Simulation summary

Q: What does HSE06 ΔSCF give for an O atom (bonded to 2 Si at 1.61 to 1.65 Å with an angle of 162°; 4.6 Å from the defect's centre; 0.6 Å into the amorphous SiO2 from the interface) at a Si vacancy with added H (charge +1; 3.1 Å into the Si from the interface) in a stack of SiO2 on Si(001) (model 3) (remark: atoms' shifts narrowly missed their lab check; one small model of the interface; atoms move off their sites)?
A: The O 1s BE shift (reference: mean peak position inside the amorphous SiO2, defect absent) is 0.20 eV.

Q: What does DFT (r2SCAN) give for an isolated 3.16 nm thick (010) slab of Hf1 Si2 [Cmcm, orthorhombic] (21 atomic layers, both faces Si-terminated and cut 2.10 Å above the next Hf layer, 300 K, current along [001], by projection on atomic spheres)?
A: The proportion of the total ballistic conductance G_bal in atomic plane 1 from the top (a plane of silicon) is 11.3 %, the proportion of the total ballistic conductance G_bal in atomic plane 2 from the top (a plane of hafnium) is 10.5 %, the proportion of the total ballistic conductance G_bal in atomic plane 3 from the top (a plane of silicon) is 1.8 %, the proportion of the total ballistic conductance G_bal in atomic plane 4 from the top (a plane of silicon) is 1.5 %, the proportion of the total ballistic conductance G_bal in atomic plane 5 from the top (a plane of hafnium) is 6.1 % and the proportion of the total ballistic conductance G_bal in atomic plane 6 from the top (a plane of silicon) is 2.3 %.

Q: What does HSE06-D3(BJ)//r2SCAN+rVV10 give for the etch step *AlF2 + *N + HF(g) + HF(g) → *AlF2-F + *N-H + HF(g), where F is shared with Al (HF splitting its H-F bond over AlF2 and N, with a second HF as the proton's relay) on (0001) face of AlN with 0.75 F per topmost Al atom (1.00 nm² cell) (remark: not checked against measurements; other bonds change too; the polar slab has an unscreened field)?
A: The overall reaction energy (isolated reactants to isolated products) is -1.32 eV.

Q: What does G0W0 from r2SCAN + r2SCAN relaxation energies give for Re on Al's site in GaAl3P4 [P-43m] (an ordered alloy) (remark: spin-orbit coupling matters here, and is left out; less sure for a partly filled d or f shell; not converged with the cell's size; not checked against measurements)?
A: The ε(+/0) − Ev is 1.08 eV and the ε(0/-) − Ev is 2.29 eV.

Task: estimate the transition-state theory with Eckart tunneling on PBE0-D3(BJ)//ωB97X-D3(BJ) result for the formation of Ru(OH)BrF4 from RuOF4 and HBr via gas-phase addition (remark: not checked against measurements; spin-contaminated; part of the path wasn't followed, so the barrier may be higher; needs a change of spin, so may be far slower; another path, which needs no crossing of spins, may set the rate; a far lower saddle may exist; may be far slower at low pressure).
Answer: log10(k∞/cm³ molecule⁻¹ s⁻¹) at 100 °C on the triplet surface -25.2, log10(k∞/cm³ molecule⁻¹ s⁻¹) at 200 °C on the triplet surface -22.5, log10(k∞/cm³ molecule⁻¹ s⁻¹) at 300 °C on the triplet surface -20.6 and log10(k∞/cm³ molecule⁻¹ s⁻¹) at 400 °C on the triplet surface -19.2

Task: estimate the hybrid DFT (HSE06) result for F(Te) in Cd1 Te1 (remark: this method missed its lab check).
Answer: upper limit of the stable charge-state range 1 e and lowest stable defect charge state -1 e

Q: What does r2SCAN-D4/SMD//B3LYP-D4 give for the aqueous scission of the hafnium–oxygen bond in Hf(OH)F2-OHf(OH)3 (a molecular model for HfO2) by HF in the presence of H3O⁺ (3 further explicit waters, etchant at 1 mol/L, its parts already together, an alternative to the lowest path found, a path on which the metal first binds the new group) (remark: this method missed its lab check; a structure keeps a stray imaginary mode; the metal has fewer neighbors than in many solids, so may react far more easily than its film; the metal may hold too few waters; ωB97M-V's barriers on metals are below measured ones; forms with a further bridge, which can be much lower, were left out)?
A: The Gibbs free energy barrier at 25 °C (largest rise from the reactants or any preceding minimum) is 58.6 kJ mol⁻¹.

Task: estimate the r2SCAN with half a core hole result for an O atom (neighbours Ga at 1.82 Å (which has 4 O), In at 2.08 Å (6 O), In at 2.13 Å (5 O)) in amorphous InGaZnO_x (In/Ga/Zn molar ratio 3/1/1) (defect-free, quenched sample 6, 1 eV broadening, energy scale calibrated to ZnO's measured peak) (remark: not checked against measurements; a learned potential made the glass).
Answer: O K-edge XANES peak height (absolute cross section, peak 1 of 4) 1.03 Mb, maximum cross-section σ_max of O K-edge absorption peak 2 of 4 0.89 Mb, oxygen K-edge X-ray absorption cross section at peak 3 of 4 0.92 Mb and O K-edge absorption cross section at the 4th of 4 peaks 0.77 Mb

Q: What does RPBE//rev-vdW-DF2 give for the reaction Si3H8* → SiH3SiH2SiH2* + H* on Si-terminated tetragonal MoSi2(112) precovered with 8.1 Cl per nm² (1.24 nm² cell) (remark: the layer has a lower arrangement that the search missed; the surface itself rearranges; the layer rearranges into a higher form than its reference, and a lower one may exist; may include a further rebuilding of the surface)?
A: The saddle-point energy with respect to the gaseous reactant is 2.55 eV.

Task: estimate the ωB97M-V/SMD//B3LYP-D4 result for the aqueous-phase reaction of HF plus H3O⁺ with the germanium silicate model cluster GeF3–OSi(OH)3 that breaks the Ge–O bond (3 further explicit waters, etchant at 1 mol/L, its parts already together, associative path) (remark: this method missed its lab check).
Answer: gas-phase electronic component of the free-energy barrier at 25 °C 121.9 kJ mol⁻¹, implicit-solvent correction to the activation free energy at 25 °C -79.9 kJ mol⁻¹, ZPE part of the Gibbs barrier (25 °C) -2.3 kJ mol⁻¹, thermal enthalpy correction to ΔG‡ (excluding ZPE) at 25 °C -0.7 kJ mol⁻¹ and entropy term (-TΔS) of the free energy barrier at 25 °C -0.9 kJ mol⁻¹

Task: estimate the BEEF-vdW on rev-vdW-DF2 geometries result for an ordered monolayer of the carboxylic acid C7HF5O2 (R-COOH → RCOO* + H*, R = pentafluorophenyl, H* on a surface anion) on clean Cu2O(111) (3.23 molecules per nm², 2 per cell) (remark: this kind of calculation missed its lab check; such changes were mostly too negative; a non-stoichiometric surface may be more stable; includes a rearrangement of the surface).
Answer: Φ_coated − Φ_uncoated (step in E_vac at zero band bending) 0.81 eV

Q: What does rev-vdW-DF2 give for SiHI2 adsorbed on Si-terminated MnP-type RhSi(011) (axes b < a < c) precovered with 4.4 PF3 per nm² (1.58 nm² cell)?
A: The adsorbate net charge from Bader charge analysis is 0.09 e, the change in work function due to adsorption is -0.09 eV and the upper end of the adsorbate's harmonic vibrational spectrum is 2182 1/cm.

Q: What does r2SCAN ΔSCF on r2SCAN+rVV10 geometries give for a C atom (bonded to 3 C and Hf; one of 2 alike) of intact adsorbed Hf(MeCp)2Me(OMe) on O-precovered Ru(0001) (0.25 ML, hcp sites, 2×2) (coverage 0.57 per nm²) (remark: not checked against measurements; at best metastable, as a reacted form is lower)?
A: The core-level C 1s binding-energy shift (relative to C bonded to 3 C and Hf in gaseous Hf(MeCp)2Me(OMe), after adding the adsorbate-free surface's work function) is -0.12 eV, the initial-state part of the C 1s shift (relative to C bonded to 3 C and Hf in gaseous Hf(MeCp)2Me(OMe), after adding the adsorbate-free surface's work function) is 1.51 eV and the final-state (screening) part of the C 1s shift (relative to C bonded to 3 C and Hf in gaseous Hf(MeCp)2Me(OMe), after adding the adsorbate-free surface's work function) is -1.63 eV.

Q: What does DFT (LDA) give for a bilayer of BiTeI (Te-Bi-I from the bottom) on BiTeI (I-Bi-Te from the bottom) midway between AcB CbA and AcB AcB stacking (sites lettered from the bottom, anions in capitals) (remark: not checked against measurements)?
A: The ΔE relative to AcB CbA stacking is 10.21 meV per unit cell and the interlayer gap Δz between the interfacial atomic planes is 3.080 Å.

Task: estimate the r2SCAN with half a core hole result for the O atom (of those within 4 Å) whose 1s level changes most at an O vacancy (charge +2) in amorphous In-Zn oxide (In:Zn = 2:1) (remark: such values missed their lab check; a learned potential made the glass; some sites aren't minima in HSE06; some sites include a lasting rearrangement of the glass).
Answer: E_onset(defect) − E_onset(defect-free) for the O K edge of the same atom, averaged over 35 sites -0.25 eV, O K-edge XANES onset shift vs. the same atom without the defect (min of 35 sites) -1.12 eV, shift in the O K-edge onset energy relative to the same atom in the defect-free structure, highest value among 35 sites 0.47 eV, 1σ(ΔE_onset) for O K-edge absorption over 35 sites 0.38 eV, mean shift of the O K-edge absorption onset for the 4 sites coordinated by 2 In and 1 Zn, relative to the same atom in the defect-free structure -0.25 eV and mean shift of the O K-edge absorption onset for the 3 sites coordinated by 2 In and 2 Zn, relative to the same atom in the defect-free structure -0.18 eV

Task: estimate the DFT-PBEsol result for the Mo adatom on pseudomorphic 2 ML Co/Rh(111) (remark: it's partly embedded in the top layer; functionals disagree on its spin; the added element's arrangement is assumed).
Answer: energy change on swapping places with a surface atom 0.101 eV

Task: estimate the DFT-PBEsol result for Ag at the coincidence interface of Mo(110) with N-terminated wurtzite AlN(000-1) (one solute atom per 0.84 nm², matched at 6:5 surface cells, rotated by 19.5°, AlN strained by 1.4% and -0.6%) (remark: not checked against measurements; an idealized interface, with no sites tried inside the AlN).
Answer: solute binding energy at the most stable site relative to a substitutional site in bulk Mo, negative if bound -0.94 eV

Task: estimate the r2SCAN on r2SCAN+rVV10 geometries result for a surface Ir atom (bonded to 9 Ir, and to Cl and Si of the adsorbate; 0.1 Å above the adsorbate-free surface's top heavy atom) beside intact adsorbed SiCl2 on bare Ir(111) (coverage 0.98 per nm²) (remark: at best metastable, as a reacted form is lower).
Answer: atoms-in-molecules (AIM) charge on Ir in the ground state 0.04 e and Bader atomic charge q(Ir) in the core-hole final state, hole charge counted -0.11 e

Task: estimate the ωB97M-V//r2SCAN+rVV10 result for the reaction O-H* + Co(acac)3 → O-Co(acac)2* + Hacac (first ligand exchange) on hydroxylated (101) surface of α-cristobalite SiO2, 4.9 OH nm⁻², all single silanols (1.63 nm² cell) (remark: r2SCAN+rVV10 missed its lab check on barriers; the saddle may be that of another motion).
Answer: maximum uphill energy along the full pathway through desorption, from any state to any later one 1.88 eV

Q: What does DFT (r2SCAN) give for Al1 As1 [F-43m, cubic] (in shear on (110) along [1-10], other stresses relaxed)?
A: The deformation energy (1.4% strain in shear) is 0.4 meV per atom, the deformation energy (3.5% strain in shear) is 2.7 meV per atom, the deformation energy (7% strain in shear) is 10.6 meV per atom, the deformation energy (10.5% strain in shear) is 23.7 meV per atom, the deformation energy (14% strain in shear) is 41.6 meV per atom and the deformation energy (17.5% strain in shear) is 64.0 meV per atom.

Q: What does r2SCAN on r2SCAN+rVV10 geometries give for reacted ClF3 (split into Cl (on As), F (on As) and 2 × F (on Ga)) on pristine GaAs(110) (coverage 0.74 per nm²) (remark: other products may be lower)?
A: The ΔE_vac relative to the adsorbate-free surface is 0.60 eV.

Q: What does r2SCAN molecular dynamics give for the recoil ejection of AlF from the surface of α-Al2O3(0001) (initially bare) modified by replacing O with 2 F, 0.7 nm⁻² (kick along the outward normal to the group AlF as a whole, which has 2 Al-O and 1 Al-F bonds to the surface and whose Al lies 1.63 Å below the highest atom, 1.37 nm² cell at 0 K, one trajectory after a recoil of 15.34 eV)?
A: The increase in potential energy at t = 6.76 fs is 1.99 eV, the increase in potential energy at t = 13.87 fs is 5.37 eV, the increase in potential energy at t = 23.78 fs is 9.26 eV, the increase in potential energy at t = 35.99 fs is 11.20 eV, the increase in potential energy at t = 52.59 fs is 12.32 eV and the increase in potential energy at t = 74.12 fs is 12.54 eV.

Q: What does ωB97M-V/SMD//B3LYP-D4 give for F⁻ attack on an In(OH)2(H2O)-OIn(OH)2(H2O) cluster representing In2O3 with In–O bond rupture in aqueous medium (3 further explicit waters, etchant at 1 mol/L, a path on which the metal first binds the new group) (remark: this method missed its lab check; includes the metal's uptake of water; the metal may hold too few waters; forms with a further bridge, which can be much lower, were left out)?
A: The reactant complex (RC) electronic energy relative to infinitely separated reactants is -124.3 kJ mol⁻¹ and the electronic energy of TS2 (In-O bond cleavage) relative to the separated reactants is -92.7 kJ mol⁻¹.

Task: estimate the HSE06 on r2SCAN geometries result for an O atom (bonded to 1 In and 2 Ga; 3.06 Å from the defect) at interstitial H (charge -1; as H on metal; nearest metals Ga at 1.5 Å, Ga at 2.7 Å, Ga at 2.9 Å, In at 3.2 Å and Ga at 3.3 Å) in amorphous InGaO_x (In/Ga = 1/5) (remark: such values missed their lab check; a learned potential made the glass; usually not the lowest form at this charge; includes a lasting rearrangement of the glass).
Answer: ¹⁷O quadrupolar coupling constant C_Q 3.93 MHz

Q: What does rev-vdW-DF2 give for an ordered monolayer of the carboxylic acid C12H22O2 (R-COOH → RCOO* + H*, R = undec-10-enyl, H* on a surface anion) on clean GaN(10-10) (remark: this kind of calculation missed its lab check)?
A: The grafting density giving the lowest per-molecule energy (of 2.43, 3.04 and 4.06) is 3.04 molecules/nm².

Task: estimate the transition-state theory on r2SCAN+rVV10 result for a single Mn atom adsorbed at an A-type, square-microfaceted step of Cu(111) (remark: this method missed its lab check on barriers).
Answer: hopping rate per path for step descent at 25 °C 950 s⁻¹, hopping rate per path for step descent at 100 °C 70000 s⁻¹, hopping rate per path for step descent at 250 °C 9.5e+06 s⁻¹ and hopping rate per path for step descent at 400 °C 1.5e+08 s⁻¹

Q: What does DFT (r2SCAN) give for an In atom (bonded to 5 O; to 6 O without the defect; 2.49 Å from the defect) at an O vacancy with one H 2.5 Å away (charge -1; as H on metal; the missing O was bonded to 2 In and 2 Zn; the metals nearest to the vacant site are In at 1.6 Å, In at 1.9 Å, In at 2.5 Å, Zn at 2.5 Å and Zn at 2.8 Å) in amorphous InGaZnO_x (In/Ga/Zn molar ratio 5/1/6) (remark: not checked against measurements; a learned potential made the glass; it may ionize in a larger cell; metals trap two of the electrons, and in HSE06 such forms are almost never as stable as charge +1; includes a lasting rearrangement of the glass; without the cell's charged background, about 0.2 eV higher per unit of positive charge; with the core hole its sign may differ)?
A: The initial-state contribution to the In 1s binding energy shift from the average over In atoms in the defect-free film is -0.03 eV and the In 1s BE shift (initial state only, same atom, defective minus pristine) is 0.20 eV.

Task: estimate the harmonic transition-state theory on r2SCAN+rVV10//rev-vdW-DF2 result for the reaction SiH3Cl* → SiH2Cl* + H* on Si-terminated IrSi(011) (axes b < a < c) precovered with 5.1 F per nm² (1.57 nm² cell) (remark: the same calculation in rev-vdW-DF2 missed its lab check on clean surfaces' barriers; any barrier to entering the layer is left out).
Answer: log10 of the unblocked reaction probability per gas-surface encounter at 300 °C (no blocking by the layer) 0.0

Task: estimate the G0W0@ωB97X-D3(BJ)//ωB97X-D3(BJ) result for gaseous RuCp(dmpd) (name: (cyclopentadienyl)(2,4-dimethylpentadienyl)ruthenium) (remark: not checked against measurements).
Answer: IE of occupied level 25, numbered from the top with degenerate levels merged 22.5 eV, IE of occupied level 26, numbered from the top with degenerate levels merged 24.5 eV, IE of occupied level 27, numbered from the top with degenerate levels merged 25.8 eV and IE of occupied level 28, numbered from the top with degenerate levels merged 26.8 eV

Task: estimate the RPBE on r2SCAN geometries result for the recoil ejection of Cl from the surface of (100) germanium substrate, originally bare with buckled dimers in a p(2×2) pattern, that has taken up 6.3 × 10¹⁴ Cl atoms cm⁻² (kick along the outward normal to the Cl atom, which has 1 Cl-Ge bond to the surface and is outermost, 1.28 nm² cell at 0 K) (remark: the same calculation in r2SCAN missed its lab check on differences between elements' cohesive energies).
Answer: vertical dissociation energy for removing a neutral chlorine atom at fixed geometry 3.24 eV

Q: What does DFT-PBEsol give for a Sn adatom on Au(100) (remark: the same calculation in r2SCAN+rVV10 missed its lab check on barriers)?
A: The activation energy for adatom hopping along the easiest direction is 0.774 eV.

Q: What does DFT-PBEsol give for polar orthorhombic (Pca21) HfO2 with K on 6.25% of the cation sites and compensating vacancies on 4.69% of the O sites (stress-free, one quasi-random Hf30K2O61 cell) (remark: not checked against measurements; the polar phase is strongly distorted)?
A: The unit-cell edge length a is 5.209 Å, the lattice parameter b is 5.035 Å and the c-axis lattice constant is 5.099 Å.